Calculated properties

## Al6As5Sb (space group R3), neutral point defect Vac_As (site 3 of 3), 48-atom host supercell
PBEsol results
remark: doubtful: the moment doesn't fit the electron count, so bands are partly filled on this k-mesh
net spin moment of the cell: 0.749 μB
largest spin moment on one atom: 0.034 μB

## CsSnGaF6 (space group P1), neutral point defect H_i, 27-atom host supercell
r2SCAN results
net spin moment of the cell: 1 μB
largest spin moment on one atom: 0.374 μB

## α-cristobalite germanium dioxide (space group P41212), point defect Cd_Ge, doped with 12.5% cadmium
r2SCAN-L results
net spin moment of the cell: 2 μB
largest spin moment on one atom: 0.384 μB

## Li4Ca2MgSi2N6 (space group C2/m), Pb substituting for Li, 1 in 12
PBEsol results
net spin moment of the cell: 1 μB
largest spin moment on one atom: 0.119 μB